{"compound": "amorphous 1:1:4 indium-gallium-zinc oxide", "system": "Ga atom (bonded to 4 O; 3.32 Å from the defect) at interstitial H (charge -1; as H on metal; nearest metals Zn at 1.6 Å, Ga at 2.2 Å, Ga at 2.6 Å, Ga at 3.0 Å and Zn at 3.1 Å)", "method": "HSE06 on r²SCAN geometries", "remark": "such values missed their lab check; a learned potential made the glass; usually not the lowest form at this charge; includes a lasting rearrangement of the glass", "⁷¹Ga C_Q [MHz]": 14.8}
{"compound": "GaN(0001) with a mixed termination of 75% Ga–NH₂ and 25% Ga–NH₃, after Br replaces 1.0 × 10¹⁴ NH₂ per cm²", "system": "reaction NH2(surface) + HBr(g) → Br(surface) + NH3(g), 1.05 nm² cell", "method": "RPBE//r²SCAN+rVV10", "remark": "not checked against measurements; the polar slab has an unscreened field", "cumulative average reaction energy up to this coverage, starting from zero [eV]": -1.13}
{"compound": "Si(100)-(2×1), with one NH2 and one H on each dimer, and every NH2 on the same side of the row", "system": "etch step (*Si)2(*SiH)Si(NH2) + HF(g) + HF(g) → (*Si)(*SiH)SiF(NH2) + *SiH + HF(g) (HF breaking the Si-Si back bond, with a second HF as the proton's relay), 1.18 nm² cell", "method": "r²SCAN+rVV10", "remark": "not checked against measurements", "coadsorption energy E_coads of both reactant molecules (negative = bound) [eV]": -1.70, "reaction energy from separated reactants to separated products [eV]": -0.75, "energy of reaction for the most favourable site examined, with reactants and products at infinite separation [eV]": -0.95, "reaction energy from separated reactants to adsorbed products [eV]": -1.15}
{"compound": "the reaction AlI3* → AlI2* + I* on Al/Ni-terminated NiAl(110) precovered with 8.5 CO per nm²", "system": "0.94 nm² cell", "method": "harmonic transition-state theory on RPBE//rev-vdW-DF2", "remark": "any barrier to entering the layer is left out; may be too fast, as any rise to the separated fragments isn't counted", "log10 of the reactive sticking coefficient at 300 °C, neglecting site blocking by the layer": -23.6}
{"compound": "Pca2₁ Hf₀.₅Zr₀.₅O₂ with 3.12% Sr on cation sites, compensated by vacancies on 1.56% of O sites", "system": "(001) film at +1% biaxial strain, one quasi-random Zr16Hf15SrO63 cell, uniform polarization reversal with the polar and spacer layers swapping roles", "method": "HSE06 on r²SCAN+rVV10 geometries", "calculated energy band gap (at the transition state) [eV]": 5.06}
{"compound": "amorphous InGaO_x (In/Ga = 1/5)", "system": "O atom (bonded to 3 Ga; 3.24 Å from the defect) at an O vacancy (charge +2; the missing O was bonded to 3 Ga; nearest metals Ga at 1.6 Å, Ga at 2.4 Å, Ga at 3.1 Å, In at 3.3 Å and Ga at 3.6 Å)", "method": "r2SCAN meta-GGA", "remark": "such values missed their lab check; a learned potential made the glass; includes a lasting rearrangement of the glass", "electric quadrupole coupling constant C_Q of the O-17 nucleus [MHz]": 6.41, "asymmetry parameter of the nuclear quadrupole interaction": 0.27}
{"compound": "monoclinic HfO2", "space_group": "P21/c", "system": "Lu on Hf's site next to a vacancy of O, charge 0, spin 1/2, on the O site with 3 Hf at a mean 2.08 Å, about C1 symmetry, nucleus: O with 3 Hf at 2.05 to 2.11 Å, 2.11 Å from the atom with the most spin", "method": "DD-PBE0 on HSE06 geometries", "isotropic part of the ¹⁷O hyperfine tensor [MHz]": -5.52, "¹⁷O anisotropic HFCC A_aniso (A∥ = A_iso + 2A_aniso) [MHz]": -3.23, "spin density integrated over the atom's Voronoi cell [electrons]": 0.049}
{"compound": "reconstructed (101) surface of α-cristobalite SiO₂ with NH₂, in which 0.6 NH₂ per nm² have been replaced by F", "system": "reaction NH2(surface) + 1/2 F2(g) → F(surface) + 1/2 N2(g) + H2(g), 1.63 nm² cell", "method": "HSE06//r²SCAN+rVV10", "remark": "not checked against measurements; the surface is metastable, as it has a lower form", "cumulative average reaction energy up to this coverage, starting from zero [eV]": -2.62}
{"compound": "first saddle point for oxidation of the Si-Ge bond of Si(GeH₃)(OH)₂-GeH₃, a cluster model of SiGe, by H₂O₂ in water", "system": "6 further explicit waters, etchant at 1 mol/L, multistep oxidation; at this point: Si-O forms and H transfer", "method": "ωB97M-V/SMD//B3LYP-D4", "Si-Ge WBO (bond to leaving group)": 0.89, "intrinsic atomic orbital partial charge on the central silicon atom [e]": 1.16, "IAO charge on the leaving Ge [e]": 0.14, "Si-O WBO (bond being formed)": 0.37}
{"compound": "amorphous Al₂O₃ film on amorphous SiO₂", "system": "O vacancy with added 2 H (charge +4; 1.4 Å into the amorphous Al2O3 from the interface; nearest its centre are O at 1.8 Å, H at 2.2 Å and O at 2.2 Å) in a stack", "method": "PBEsol on HSE06 geometries", "remark": "atoms' shifts narrowly missed their lab check; one small model of the interface; includes a wider rearrangement of the stack; an unsure alignment; the passivant doesn't stay bonded at the defect", "defect-induced O 1s BE shift in the initial-state approximation (one atom, 5.8 Å from the defect center) [eV]": 2.18, "defect-induced Al 2p BE shift in the initial-state approximation (one atom, 6.4 Å from the defect center) [eV]": 1.21}
{"compound": "reaction Ti(N(CH3)2)3Cp(g) + 4 SiH2I2(g) → TiSi2(s) + CpH(g) + 2 SiI4(g) + 3 CH3NCH2(g) + 5 H2(g)", "method": "r²SCAN+rVV10//rev-vdW-DF2", "remark": "this method missed its lab check, putting depositions too far uphill", "reaction energy (electronic) [eV]": 4.64, "reaction free energy at 200 °C with each gas at 1 bar [eV]": 0.52, "reaction free energy at 300 °C with each gas at 1 bar [eV]": -0.21, "reaction free energy at 400 °C with each gas at 1 bar [eV]": -0.95}
{"compound": "TiTaN2", "space_group": "I41/amd", "system": "Mn on Ta's site, an ordered alloy", "method": "PBEsol on r²SCAN geometries", "remark": "not checked against measurements", "heat of solution of manganese (references: bulk Mn and bulk Ta) [eV]": 1.95}
{"compound": "dissociation of adsorbed CH₃CH₂I into C₂H₅* and I* on Ir(111) bearing 1.9 hexafluoroacetylacetonate per nm²", "system": "1.61 nm² cell, hfac: hexafluoroacetylacetonate", "method": "harmonic transition-state theory on r²SCAN+rVV10//rev-vdW-DF2", "remark": "the same calculation in rev-vdW-DF2 missed its lab check on clean surfaces' barriers; any barrier to entering the layer is left out; further bonds break past the saddle", "log10 of the reactive sticking coefficient at 300 °C, neglecting site blocking by the layer": 0.0}
{"compound": "molybdenum disilicide", "system": "large 1-ML-high island on the (110)-oriented surface, C11b structure, unreconstructed, Wulff shape at 0 K from the step along [1-10], the step along [1-11], the step along [3-31] and the step along [001]", "method": "RPBE on rescaled PBEsol geometries", "remark": "the same calculation in r2SCAN+rVV10 missed its lab check; not converged with the slab's thickness or the k-mesh", "maximum-to-minimum width ratio of the island": 2.48, "total length of steps along [11̄0], normalized to the island perimeter [%]": 62, "total length of steps along [11̄1], normalized to the island perimeter [%]": 38, "total length of steps along [33̄1], normalized to the island perimeter [%]": 0.0, "total length of steps along [001], normalized to the island perimeter [%]": 0.0}
{"compound": "fluorinated wurtzite ZnO(101̄0) with 11.9 F per nm²", "system": "Mo atom (bonded to 2 O and 2 Cl, and to O and F of the surface) of intact adsorbed MoO2Cl2, coverage 0.75 per nm²", "method": "PBEsol ΔSCF on r²SCAN+rVV10 geometries", "remark": "not checked against measurements; the surface is metastable, as it has a lower form; partly dissociated, with a bond stretched by over 18%; at best metastable, as a reacted form is lower; a bond of the surface opens; less sure, as electrons probably drifted into a level that the hole pulls down; functionals disagree widely; less sure for a transition metal in a compound", "Mo 3d5/2 binding energy minus that of Mo coordinated by 2 O and 2 Cl in gas-phase MoO₂Cl₂ [eV]": -0.65}
{"compound": "Mg diffusion along the coincidence interface of Cu(001) with TiN(001)", "system": "matched at 13:9 surface cells, rotated by 33.7°, TiN strained by 1.5% and 1.5%", "method": "GGA-PBEsol", "remark": "the same calculation in r2SCAN missed its lab check; an idealized interface", "diffusion activation energy along [110], including any defect formation [eV]": 1.28, "diffusion activation energy along [1̄10], including any defect formation [eV]": 1.28, "change in diffusion activation energy from bulk to boundary (direction of lowest activation energy) [eV]": -0.60, "lowest grain-boundary diffusion activation energy relative to bulk, including the segregation energy [eV]": -1.31}
{"compound": "amorphous InGaO_x (In/Ga = 1/2)", "system": "O atom (bonded to 1 In and 2 Ga; 2.49 Å from the defect) at interstitial H (charge -1; as a hydroxyl; nearest metals Ga at 2.5 Å, Ga at 2.6 Å, In at 2.7 Å, In at 3.2 Å and Ga at 3.2 Å)", "method": "r2SCAN meta-GGA", "remark": "such values missed their lab check; a learned potential made the glass; metals trap two of the electrons, and in HSE06 such forms are almost never as stable as charge +1", "electric quadrupole coupling constant C_Q of the O-17 nucleus [MHz]": 5.08, "asymmetry parameter of the nuclear quadrupole interaction": 0.34}
{"compound": "diamond (carbon)", "system": "substitutional S impurity, charge -1, spin 1/2, about C2v symmetry, nucleus: C with 4 C at 1.54 to 1.55 Å, 4.57 Å from the atom with the most spin, mean of 2 alike", "method": "r²SCAN on HSE06 geometries", "remark": "probably depends on the cell's size", "spin density integrated over the atom's Voronoi cell [electrons]": 0.004}
{"compound": "silver in place of an ruthenium atom in amorphous Ru₅₀Zr₅₀", "system": "mean over sites", "method": "RPBE on r²SCAN geometries", "remark": "the same calculation in r2SCAN missed its lab check; a learned potential made the glass; sites were chosen for an easy hop of the host's atom", "vacancy-assisted diffusion activation energy measured from the Ru self-diffusion value (difference of migration barriers, less the binding to the vacancy) [eV]": -0.34}
{"compound": "HCl adsorbed on Si-terminated MnP-type RhSi(011) (axes b < a < c) precovered with 8.8 Cl per nm²", "system": "1.58 nm² cell", "method": "RPBE//rev-vdW-DF2", "remark": "the same calculation in rev-vdW-DF2 missed its lab check on clean surfaces", "ΔE_ads (negative for stable adsorption) [eV]": 0.65}
{"compound": "m-zirconia", "system": "interstitial C, net spin 1 μB at charge +3 and 0 μB at charge +2, in a metastable form at charge +2", "method": "HSE06 hybrid DFT", "remark": "one charge is never the lowest (negative U); the host also self-traps holes; such energies were too low in their lab check", "vertical luminescence energy for valence-band hole capture, initial defect charge +2 [eV]": 0.76, "Franck-Condon photoionization energy for hole release from charge +3 [eV]": 4.30}
{"compound": "dissociation of adsorbed CH₃N into adsorbed CH₃ and N on the Al/Ru-terminated RuAl(110) surface", "method": "harmonic transition-state theory on rev-vdW-DF2", "remark": "this method missed its lab check on barriers", "200 °C forward rate constant, log10(k/s⁻¹)": -2.1, "300 °C forward rate constant, log10(k/s⁻¹)": 0.5, "400 °C forward rate constant, log10(k/s⁻¹)": 2.4, "log10 k_b (s⁻¹ per site, unit coverages) at 300 °C": 0.1}
{"compound": "NH₂/NH-terminated β-Si₃N₄(0001) (6.0 and 6.0 nm⁻², respectively)", "system": "reaction N-H* + GeH4 → N-GeH3* + H2 (first ligand exchange), 1.50 nm² cell", "method": "HSE06-D3(BJ)//r²SCAN+rVV10", "calculated band gap of the thin slab before the reaction step (surface states included) [eV]": 4.14, "E_HOMO − E_vac of the slab before the reaction step [eV]": -4.86, "E_LUMO of the slab vs. vacuum (before the step) [eV]": -0.73, "calculated E_gap (thin slab, incl. surface states, TS) [eV]": 3.85, "calculated thin-slab E_g including surface states after reaction and desorption of any gaseous byproduct [eV]": 4.22, "position of the slab's highest filled level on the vacuum scale following the reaction and release of any volatile product [eV]": -5.04}
{"compound": "gas-phase abstraction Pt(MeCp)(CH3)3 + CF3 → Pt(MeCp)(CH2)(CH3)2 + CHF3", "method": "transition-state theory with Eckart tunneling on PW6B95-D3(BJ)//ωB97X-D3(BJ)", "remark": "not checked against measurements", "log10 k at 100 °C (high-pressure limit, k in cm³ molecule⁻¹ s⁻¹)": -16.6, "log10 k at 200 °C (high-pressure limit, k in cm³ molecule⁻¹ s⁻¹)": -16.3, "log10 k at 300 °C (high-pressure limit, k in cm³ molecule⁻¹ s⁻¹)": -16.0, "log10 k at 400 °C (high-pressure limit, k in cm³ molecule⁻¹ s⁻¹)": -15.8}
{"compound": "anatase TiO₂ supercell of 16 formula units with 1 B substituting for Ti and 1 F for O", "system": "lowest arrangement found, stress-free, space group P1, the ideal anatase cell's axes a ≤ b", "method": "GGA-PBEsol", "remark": "not checked against measurements; includes local shifts around the defects", "average Ti polar off-centering along a [Å]": 0.006, "average b-axis polar displacement of titanium atoms [Å]": 0.006, "average polar displacement of Ti along c [Å]": 0.017}
{"compound": "wurtzite CdS (P6₃mc) containing 1.2×10²¹ cm⁻³ of I on the S site (6.25% substitution)", "system": "periodic array of neutral dopants, at the undoped r2SCAN+rVV10 lattice, no spin-orbit coupling", "method": "LAK on r²SCAN geometries", "remark": "not checked against measurements", "ratio of doped to pristine band group velocity at the Fermi level, with supercell folding corrected for": 0.97, "spectral weight of the band crossing E_F after unfolding [%]": 89, "contribution of iodine orbitals to the band on the Fermi surface (FS) [%]": 1.8, "contribution of the replaced host atom to the band at the Fermi surface before doping [%]": 3.3}
{"compound": "InMe3 adsorbed on AlN(0001), with OH on three in four of the top Al atoms and H2O on the rest", "system": "coverage 1.00 per nm², intact", "method": "rev-vdW-DF2//r²SCAN+rVV10", "remark": "not checked against measurements; the slab has an unscreened polarization field; the surface is metastable, as it has a lower form; a bond of the surface opens", "binding energy to the surface (negative if bound) [eV]": -0.78}
{"compound": "gaseous BClI2", "system": "name: chlorodiiodoborane", "method": "binary-encounter-Bethe (BEB) theory on Hartree-Fock orbitals with an ωB97M-V threshold", "remark": "this method missed its lab check", "peak value of the total electron ionisation cross-section Q_ion [Å²]": 14.6}
{"compound": "extra Ag atom in H-free amorphous silicon oxycarbide with 9% C", "system": "charge +1, mean over cells", "method": "r2SCAN meta-GGA", "remark": "the glass is a bond-switching model", "Bader charge of Ag in the initial-state minimum before the hop [e]": 0.76, "total magnetic moment in the initial state of migration [μ_B]": 0.0, "Ag nearest-neighbor distance before migration [Å]": 2.38, "lattice strain energy of the amorphous network before the migration jump [eV]": 0.29}
{"compound": "Sr-doped monoclinic ZrO₂ (P21/c) with 3.12% of cation sites doped, charge-compensating O vacancies on 1.56% of O sites and uncompensated O vacancies on a further 1.56%", "system": "stress-free, one quasi-random Zr31SrO62 cell", "method": "HSE06 hybrid DFT", "remark": "not checked against measurements", "min(a_pc, b_pc, c_pc) [Å]": 5.155, "intermediate-length cell edge in the pseudocubic setting [Å]": 5.210, "largest pseudocubic lattice parameter [Å]": 5.323}
{"compound": "cubic zinc-blende ZnS with 25% of the cations substituted by Ca", "system": "stress-free, one quasi-random Zn36Ca12S48 cell", "method": "r2SCAN meta-GGA", "remark": "not checked against measurements", "energy relative to the wurtzite phase [meV per formula unit]": 29.1}
{"compound": "interstitial O near the interface of HfO₂/SiO₂ on Si(001)", "system": "0.8 Å into the Si from interface 1, the upper (001) face of Si against SiO2, bonded to 2 Si at charge 0, bonded to 2 Si at charge -2", "method": "r2SCAN meta-GGA", "remark": "one site in one model; shallow levels aren't counted; the defect moves or rebonds away from this site; its depth differs with its charge", "thermodynamically stable charge state with the Fermi level at the Si valence band maximum [e]": 0.00, "stable charge state at the Si CBM [e]": -2}